## orthorhombic tridymite (SiO2) [C2221], (110) surface, 13.2 Å film
HSE06@PBE results
electron affinity (EA): 4.36 eV
observed: SiO2 (amorphous): electron affinity = 0.9 eV (300 K, approximate)

## w-aluminum nitride(10-10), 8.1 Å thick film
PBE results
electron affinity (EA): 3.06 eV
observed: AlN (wurtzite, P63mc): electron affinity = 1.9 eV (298 K)